Computed values

[TASK on r2SCAN geometries] α-Ga2O3 (R-3c) with Ta on 6.25% of the Ga sites (2.6×10²¹ cm⁻³), periodic array of neutral dopants, at the undoped r2SCAN lattice, no spin-orbit coupling (remark: the same calculation in HSE06 missed its lab check; dopant states pin the Fermi level, so the carrier count is an estimate): optical effective mass for E ∥ c (pure host, rigid bands, equal electron count) = 0.349 m_0, conductivity effective mass perpendicular to c (pristine host, rigid-band model, same electron density) = 0.335 m_0